- InGaZnO<sub>4</sub> quenched into the amorphous state at 3 K ps⁻¹, Zn atom (bonded to 4 O; 2.07 Å from the defect) at an O vacancy (charge +2; the missing O was bonded to 1 In, 1 Ga and 2 Zn; nearest metals Zn at 2.1 Å, In at 2.2 Å, Zn at 2.3 Å, Ga at 2.6 Å and Ga at 3.6 Å): r2SCAN (remark: not checked against measurements; a learned potential made the glass; includes a lasting rearrangement of the glass; without the cell's charged background, about 0.2 eV higher per unit of positive charge; with the core hole its sign may differ) Zn 1s XPS binding energy shift (initial-state approximation) referenced to the mean of all Zn sites in the defect-free film -0.06 eV, Zn 1s BE shift (initial state only, same atom, defective minus pristine) -0.02 eV